Li6ZnPb in #166 by r2SCAN+rVV10 → formation energy -0.23 eV/atom
Ag2CuPS4 in I-4, interstitial Zn by the study of a defect (r2SCAN, against HSE06's band edges) → defect's formation energy in mid-gap, under the growth that favours it 3.11 eV, interstitial's formation energy in mid-gap, from its element 1.65 eV